1. SiH2I adsorbed on Si-terminated Mo5Si3(110): rev-vdW-DF2 q_ads (Bader) -0.29 e, ΔΦ (after minus before adsorption) at one adsorbate per 1.01 nm² 0.19 eV, highest-frequency harmonic mode of the adsorbate 2104 1/cm
2. hexafluoroacetylacetone (enol) adsorbed on Ge(100)-(2×1), with one Cl on each dimer atom, coverage 0.78 per nm², intact: r²SCAN+rVV10 adsorbate net charge from Bader analysis -0.02 e, change in vacuum level on adsorption -0.09 eV
3. H2S on unpassivated amorphous InGaZnO4, coverage 0.86 per nm², intact: r²SCAN+rVV10 (remark: one small patch, and a learned potential made the glass; at best metastable, as a reacted form is lower in r2SCAN+rVV10) adsorbate net charge from Bader analysis 0.10 e, change in vacuum level on adsorption -0.14 eV
4. Si(nPr)(OMe)3 adsorbed on Si(100)-(2×1), with one OH and one H on each dimer, and every OH on the same side of the row, coverage 0.42 per nm², intact: r²SCAN+rVV10 adsorbate net charge from Bader analysis 0.04 e, change in vacuum level on adsorption -0.21 eV
5. AlH2 adsorbed on Ru(0001): rev-vdW-DF2 q_ads (Bader) 0.78 e, ΔΦ (after minus before adsorption) at one adsorbate per 1.02 nm² 0.01 eV, highest-frequency harmonic mode of the adsorbate 1881 1/cm
6. AlMe2Cl adsorbed on zinc-blende ZnS(110), with one H2S for each top Zn, a third of them split into SH and H, coverage 0.82 per nm², intact: r²SCAN+rVV10 adsorbate net charge from Bader analysis 0.02 e, change in vacuum level on adsorption 0.35 eV
7. SiBrI/MoSi2(10-11) (hexagonal phase, Si termination): rev-vdW-DF2 (remark: the surface itself rearranges; some starts fell apart, so it may be short-lived) q_ads (Bader) -0.20 e, ΔΦ (after minus before adsorption) at one adsorbate per 1.07 nm² -0.05 eV, highest-frequency harmonic mode of the adsorbate 422 1/cm
8. SiCl2 adsorbed on the fluorinated m-HfO2(-111) surface with a surface F density of 18.3 nm⁻², coverage 0.76 per nm², intact: r²SCAN+rVV10 (remark: the surface is metastable, as it has a lower form) adsorbate net charge from Bader analysis 0.05 e, change in vacuum level on adsorption 0.31 eV
9. SiMe3Cl adsorbed on a free monolayer of WS2, coverage 0.72 per nm², intact: r²SCAN+rVV10 adsorbate net charge from Bader analysis 0.00 e, change in vacuum level on adsorption -0.27 eV
10. C2H4 on the bare NiAl(110) surface, coverage 1.08 per nm², intact: r²SCAN+rVV10 adsorbate net charge from Bader analysis -0.26 e, adsorbate-induced work function change -0.54 eV
11. NH2 adsorbed on the Mo(110) surface precovered with 4.5 × 10^14 N(CH3)2/cm², 1.12 nm² cell: rev-vdW-DF2 (remark: the layer rearranges into a higher form than its reference, and a lower one may exist) q_ads (Bader) -0.54 e, change in work function due to adsorption -0.06 eV, highest-frequency harmonic mode of the adsorbate 3407 1/cm
12. atomic H adsorbed on N-terminated ε-TaN(10-11): rev-vdW-DF2 q_ads (Bader) -0.52 e, ΔΦ (after minus before adsorption) at one adsorbate per 1.12 nm² -0.01 eV, highest-frequency harmonic mode of the adsorbate 1359 1/cm
13. CH3CH(CH)NC(CH3)N on Co(0001): rev-vdW-DF2 q_ads (Bader) -1.34 e, ΔΦ (after minus before adsorption) at one adsorbate per 0.85 nm² -1.19 eV, highest-frequency harmonic mode of the adsorbate 3046 1/cm
14. CFO on W(110): rev-vdW-DF2 q_ads (Bader) -1.24 e, ΔΦ (after minus before adsorption) at one adsorbate per 1.14 nm² 0.20 eV, highest-frequency harmonic mode of the adsorbate 1024 1/cm
15. CH3C(C)C on Ir(111): rev-vdW-DF2 q_ads (Bader) -0.62 e, ΔΦ (after minus before adsorption) at one adsorbate per 1.03 nm² -0.58 eV, highest-frequency harmonic mode of the adsorbate 3027 1/cm
16. AlCl3F adsorbed at the Al-terminated γ-TiAl(110) surface: rev-vdW-DF2 q_ads (Bader) -2.02 e, ΔΦ (after minus before adsorption) at one adsorbate per 1.37 nm² 0.54 eV, highest-frequency harmonic mode of the adsorbate 420 1/cm
17. H2 on H/Rh(211) at an H precoverage of 15.0 atoms/nm², 1.07 nm² cell: rev-vdW-DF2 (remark: a pose with a barely broken bond is lower; an adsorbed state may be short-lived; only a state on top of the layer, and a chemisorbed one may have been missed; it may split as it lands) q_ads (Bader) -0.01 e, change in work function due to adsorption -0.01 eV, highest-frequency harmonic mode of the adsorbate 4272 1/cm
18. Si2Cl6 on CH3-passivated amorphous SiO2 with 4.1 Si-bound CH3 groups per square nanometre, coverage 0.69 per nm², intact: r²SCAN+rVV10 (remark: one small patch, and a learned potential made the glass) adsorbate net charge from Bader analysis 0.01 e, change in vacuum level on adsorption 0.11 eV
19. atomic Cl adsorbed on fluorinated monoclinic ZrO2(-111), with 18.0 F per nm², coverage 0.75 per nm²: r²SCAN+rVV10 (remark: the surface is metastable, as it has a lower form) adsorbate net charge from Bader analysis -0.02 e, change in vacuum level on adsorption -0.11 eV, absolute net spin population of the adsorbate from Hirshfeld analysis 0.85 μ_B
20. CH2 adsorbed on Si-terminated CoSi2(111) precovered with 16.1 Si per nm², 1.12 nm² cell: rev-vdW-DF2 q_ads (Bader) -1.07 e, change in work function due to adsorption -0.40 eV, highest-frequency harmonic mode of the adsorbate 3012 1/cm
21. SiH3(NMe2) adsorbed on bare TiN(111), ending in Ti, coverage 1.08 per nm², intact: r²SCAN+rVV10 (remark: the slab's magnetism is unchecked; the slab's magnetism is probably much exaggerated; at best metastable, as a reacted form is lower in r2SCAN+rVV10) adsorbate net charge from Bader analysis -1.33 e, adsorbate-induced work function change -0.70 eV, absolute net spin population of the adsorbate from Hirshfeld analysis 0.27 μ_B
22. NiCp2 adsorbed on a free monolayer of MoS2, coverage 0.72 per nm², intact: r²SCAN+rVV10 adsorbate net charge from Bader analysis 0.10 e, change in vacuum level on adsorption -0.44 eV, absolute net spin population of the adsorbate from Hirshfeld analysis 1.88 μ_B
23. CH3C(CH)NC on Ni(111): rev-vdW-DF2 q_ads (Bader) -0.72 e, ΔΦ (after minus before adsorption) at one adsorbate per 0.85 nm² -0.58 eV, highest-frequency harmonic mode of the adsorbate 3042 1/cm
24. O3 adsorbed on β-Si3N4(0001) with 6.0 OH and 6.0 NH per nm², coverage 0.67 per nm², intact: r²SCAN+rVV10 (remark: the gap nearly closes, so it's sensitive to the cell and method; the surface is metastable, as it has a lower form) adsorbate net charge from Bader analysis -0.03 e, change in vacuum level on adsorption -0.14 eV
25. Cu(CF3C(O)CC(CF3)O)(hfac) adsorbed on Cu(111), hfac: hexafluoroacetylacetonate: rev-vdW-DF2 q_ads (Bader) -1.26 e, ΔΦ (after minus before adsorption) at one adsorbate per 1.41 nm² 0.57 eV, highest-frequency harmonic mode of the adsorbate 3132 1/cm
26. ZrCp(NMe2)3 adsorbed on hydroxylated anatase TiO2(001), with 4.7 terminal OH per nm², coverage 0.78 per nm², intact: r²SCAN+rVV10 (remark: the real surface's reconstruction is left out; at best metastable, as a reacted form is lower in r2SCAN+rVV10) adsorbate net charge from Bader analysis 0.21 e, change in vacuum level on adsorption -1.35 eV
27. AlCl3 on unpassivated amorphous Al2O3, coverage 0.90 per nm², intact: r²SCAN+rVV10 (remark: partly dissociated, with a bond stretched by over 18%; one small patch, and a learned potential made the glass; a bond of the surface opens) adsorbate net charge from Bader analysis 0.02 e, change in vacuum level on adsorption 0.24 eV
28. CF3 on Pt(111): rev-vdW-DF2 q_ads (Bader) -0.20 e, ΔΦ (after minus before adsorption) at one adsorbate per 1.29 nm² 0.20 eV, highest-frequency harmonic mode of the adsorbate 1013 1/cm
29. HCl adsorbed on hydroxylated rutile SnO2(110), with 4.7 terminal OH and 4.7 bridging OH per nm², coverage 0.78 per nm², intact: r²SCAN+rVV10 (remark: at best metastable, as a reacted form is lower in r2SCAN+rVV10) adsorbate net charge from Bader analysis -0.09 e, change in vacuum level on adsorption 0.55 eV
30. Mo/N-terminated β-Mo2N(001) with adsorbed Mo(NH2)F: rev-vdW-DF2 q_ads (Bader) -0.54 e, ΔΦ (after minus before adsorption) at one adsorbate per 1.08 nm² -0.34 eV, highest-frequency harmonic mode of the adsorbate 3401 1/cm
31. HfCl4 adsorption complex on clean Al(111), coverage 0.91 per nm², intact: r²SCAN+rVV10 (remark: some Bader basins are ill defined) adsorbate net charge from Bader analysis -0.89 e
32. Nb(CO)4 on Si-terminated NbSi2(10-12): rev-vdW-DF2 (remark: the surface itself rearranges) q_ads (Bader) -1.34 e, ΔΦ (after minus before adsorption) at one adsorbate per 1.53 nm² 0.12 eV, highest-frequency harmonic mode of the adsorbate 1991 1/cm